Calculated properties

Crystal	System	Method	Remark	Result
TiN(100) (clean surface)	tricarbonyl(trimethylenemethane)ruthenium adsorbed on a full inhibitor layer of iodoethane (bound by EtI → C2H5* + I*; 1.7 per nm²), in-plane cell area 1.78 nm²	transition-state theory on r2SCAN+rVV10	not checked against measurements; its electronic state is in doubt; with estimated vibrations	k_B T² d ln k_des/dT for molecular desorption at 250 °C 1.42 eV; base-10 logarithm of the Arrhenius A factor for non-dissociative desorption in s⁻¹ at 250 °C 19.3; 150 °C rate constant for desorption as the intact molecule, as log10(k/s⁻¹) 2.5; 250 °C rate constant for desorption as the intact molecule, as log10(k/s⁻¹) 5.7; 350 °C rate constant for desorption as the intact molecule, as log10(k/s⁻¹) 7.9
methyl-functionalized amorphous SiO2 (model of SiOCH) with 2.8 Si-CH3/nm² and 1.4 OH/nm²	reaction PhPO3H2 → C6H6O3P* + H* (by O-H scission, opening one of the surface's Si-O bonds; PhPO3H2 = phenylphosphonic acid), in-plane cell area 1.45 nm², pressure of the gas 10 Pa	transition-state theory on rev-vdW-DF2//r2SCAN+rVV10	this method missed its lab check on sticking probabilities; a lower path may exist; one patch of a glass that a learned potential made; the product can fall back, so it assumes a further step that takes 1 s; the slab may have a lower form; with estimated vibrations	log10 of the net rate per site in s⁻¹ at 150 °C, for this reaction in the absence of competing ones -10.1; log10 of the net rate per site in s⁻¹ at 250 °C, for this reaction in the absence of competing ones -11.1; log10 of the net rate per site in s⁻¹ at 350 °C, for this reaction in the absence of competing ones -11.9; log10 of the net rate per site in s⁻¹ at 450 °C, for this reaction in the absence of competing ones -12.4
chlorinated (-111) face of monoclinic-phase HfO2 with 2.3 singly coordinated and 6.9 bridging Cl ligands per nm²	reaction Cl* + aniline → NHPh* + HCl, in-plane cell area 1.31 nm²	optB88-vdW//r2SCAN+rVV10	r2SCAN+rVV10 missed its lab check on barriers; a lower path may exist; includes the strain of a crowded layer; the saddle may be that of another motion	energy barrier with respect to the adsorbed state 1.54 eV; transition-state energy relative to the separated reactants 0.79 eV
bare W(110)	reaction Hf(MeCp)2Me2 → C14H19Hf* + H* (by C-H scission; Hf(MeCp)2Me2 = dimethylbis(methylcyclopentadienyl)hafnium) at a full inhibitor layer of butanethiol (bound by BuSH → C4H9S* + ½ H2; 6.1 per nm²), less one molecule per cell,, 1.48 nm² cell	r2SCAN+rVV10	not checked against measurements; a product has no bond to the surface, and might desorb; the reference layer relaxed to a lower form	E(adsorbed products) − E(separated reactants) 0.49 eV
bare Cu(100)	tricarbonyl(trimethylenemethane)ruthenium adsorbed on a full inhibitor layer of butanethiol (bound by BuSH → C4H9S* + ½ H2; 5.9 per nm²), less one molecule per cell,, 1.01 nm² cell	transition-state theory on optB88-vdW//r2SCAN+rVV10	not checked against measurements; the reference layer relaxed to a lower form; with estimated vibrations	150 °C rate constant for desorption as the intact molecule, as log10(k/s⁻¹) 12.4
bare Ru(0001)	tris(tert-butoxy)(hydroxy)silane adsorbed on a full inhibitor layer of butanethiol (bound by BuSH → C4H9S* + ½ H2; 5.7 per nm²), 1.57 nm² cell	r2SCAN+rVV10	not checked against measurements	adsorption energy of the intact molecule, negative when bound -0.75 eV